DFT results

Crystal & Symmetry & System & Method & Result \\
\hline
Fe2Co4InAl & R-3m & - & MACE-MPA-0 (machine-learned potential) & formation energy from the elements -0.1 eV/atom \\
PtZnO₃ & Cmcm & at 4 GPa & DFT-PBE & a 3.079 angstrom; b 9.538 angstrom; cell parameter along the c axis 7.102 angstrom; crystallographic density Dx 9.825 g/cm^3; avg. NN distance rNN 2.028 angstrom \\
NbNaO₂ & P-6m2 & - & SevenNet-0 (machine-learned potential) & formation energy from the elements -1.7 eV/atom \\
TaBaNO₂ & P4/mmm & - & TPSS & formation energy from the elements -2.4 eV/atom \\